| Compound | Space group | Case | Theory | Remark | Result |
|---|---|---|---|---|---|
| tetragonal TiNb₂Sb | P4₂/mmc, No. 131 | neutral niobium vacancy, 32-atom cell, μi = μi(pure element) | PET-OMat-S (machine-learned potential) | - | defect formation energy 1.66 eV |
| TlGaF6 | R-3 | neutral F vacancy, 32-atom cell, from the pure elements | SevenNet-0 (machine-learned potential) | - | defect formation energy 2.21 eV |
| monoclinic AuSn₃Sb | P2₁/c, No. 14 | (010)-oriented surface, 8.9 Å slab | HSEsol | - | work function 4.29 eV |
| tetragonal Zr₄PtSi | P4/mcc, No. 124 | - | PET-MAD-S 1.6 (machine-learned potential) | - | elastic constant C44 61.92 GPa; Poisson's ratio (Hill average) 0.298; longitudinal speed of sound in a polycrystal 4.823 km/s; transverse speed of sound in a polycrystal 2.589 km/s; elastic Debye temperature 316.8 K |
| Au5AgZn4 | P4/mmm | (110) surface, 4.3 Å film | DFT (r2SCAN) | - | surface energy 0.85 J/m2 |
| rhombohedral Mg₄Pd₅Bi₄ | R3m, No. 160 | neutral bismuth vacancy (site 4 of 4), 52-atom simulation cell | DFT (r2SCAN) | - | density of states within about 0.4 eV of the Fermi level 0.343 states/eV per atom |
| rhombohedral GeAs₂Te₄ | R3̄m, No. 166 | titanium-for-germanium substitution, 1 in every 4 substituted | r²SCAN+rVV10 | doubtful | lattice constant c 40.14 Å |
| rhombohedral La₂NiTiO₆ | R3̄, No. 148 | neutral oxygen vacancy, 30-atom simulation cell | DFT-PBEsol | not the ground state | net spin moment of the cell 4.001 μB; largest spin moment on one atom 1.371 μB |